## PtSe₆Sn₂ (#162)
r2SCAN+rVV10 results
a-axis lattice constant: 6.546 Å
length of lattice vector c: 6.126 Å
mass density: 6.619 g/cm³
mean nearest-neighbor separation: 2.562 Å
mean Sn–neighbor distance (6 nearest neighbors): 2.709 Å

## ordered Cs₀.₅Rb₀.₅BiS₂(100) surface (#5), d_slab = 11.8 Å
r²SCAN results
calculated electronic band gap: 2.17 eV